First-principles data

IrThP in P3m1 by PBEsol → formation energy per atom -1.3 eV atom⁻¹
SnPbLi2Te3 in Pnma by r²SCAN+rVV10 → formation energy per atom -0.6 eV atom⁻¹
MgCoAs in P4/nmm by r2SCAN → formation energy per atom -0.4 eV atom⁻¹
ThHgLa2O6 in P6_3/mmc by r2SCAN → formation energy per atom -3.2 eV atom⁻¹
TaScO3F2 in Pba2 by r2SCAN → formation energy per atom -3.6 eV atom⁻¹
Sc3MgO4 in Pm-3m by r2SCAN → formation energy per atom -3.0 eV atom⁻¹
BaNiCuP2 in I-4m2 by PBEsol → formation energy per atom -0.7 eV atom⁻¹
LuScPt2 in Fm-3m by PBEsol → formation energy per atom -1.2 eV atom⁻¹